| formula | system | method | remark | Ni–H distance (center to ligand) [Å] | Ni–N distance (center to ligand) [Å] | H–Ni–N valence angle [degrees] | angle between two Ni–N bonds [degrees] |
|---|---|---|---|---|---|---|---|
| gaseous NiH(iPr-amd)⁺ | quartet, cation of: (N,N'-diisopropylacetamidinato)hydridonickel | ωB97X-D3(BJ) | a ground state's spin is unsure | 1.516 | 2.013 | 122 | 65 |